First-principles data

1. InTlCs2Te2 [Pm, no. 6], m/n superlattice, m = 1, n = 1: r2SCAN meta-GGA mean Tl–neighbor distance (3 nearest neighbors) 3.199 Å, mean In–neighbor distance (3 nearest neighbors) 3.116 Å